First-principles data

Formula	System	Functional	Remark	E$_{seg}$ at the most stable site vs. the same site type in bulk RuAl (negative if bound) [eV]
interstitially dissolved C at the Σ3 (111)[1$\bar{1}$0] symmetric tilt grain boundary in CsCl-type RuAl	GB solute coverage = 1.62 atoms nm⁻²	r²SCAN	not checked against measurements; the solute's site lies off the boundary plane	0.41